DFT results

DFT-r2SCAN predicts that CaZnGe (space group P4/nmm) has a lowest optical phonon frequency at Γ (imaginary shown as negative) of 81.81 cm-1.